Sc₅Au₄Zn (space group P4/mmm, #123) was studied in DFT-r2SCAN, where its small-sphere absorption in water over the 400–700 nm range equals 24 μm²/μm³ and its small-sphere absorption in water over the 700–1350 nm range equals 9.3 μm²/μm³.